Simulation summary

benzotriazole adsorbed on Si(111), with one H on each top Si atom, adsorbed without dissociation, 0.87/nm² by r2SCAN+rVV10 -> surface deformation energy 0.00 eV, adsorbate contribution to the deformation energy 0.00 eV, interaction energy of the strained adsorbate and surface in the distortion/interaction analysis -0.39 eV, nonlocal dispersion component of E_ads -0.30 eV
SiMe3(NHSiMe3) adsorbed on α-quartz SiO2(0001) with 9.7 geminal silanols per nm², coverage 0.70 per nm², intact by r2SCAN+rVV10 -> surface deformation energy 0.32 eV, adsorbate contribution to the deformation energy 0.11 eV, interaction energy of the strained adsorbate and surface in the distortion/interaction analysis -1.19 eV, nonlocal dispersion component of E_ads -0.45 eV
RuCp2 adsorbed on hydroxylated monoclinic HfO2(001), with 7.6 bridging OH per nm², adsorbed without dissociation, 0.95/nm² by r2SCAN+rVV10 -> surface deformation energy 0.07 eV, adsorbate contribution to the deformation energy 0.05 eV, interaction energy of the strained adsorbate and surface in the distortion/interaction analysis -0.86 eV, nonlocal dispersion component of E_ads -0.50 eV
AlCl3/wz-ZnO(10-10) (clean), adsorbed without dissociation, 0.75/nm² by r2SCAN+rVV10 -> surface deformation energy 1.99 eV, adsorbate contribution to the deformation energy 2.49 eV, interaction energy of the strained adsorbate and surface in the distortion/interaction analysis -8.23 eV, nonlocal dispersion component of E_ads -0.45 eV, ΔZPE_ads 0.04 eV, maximum adsorbate vibrational wavenumber (harmonic approximation) 546 1/cm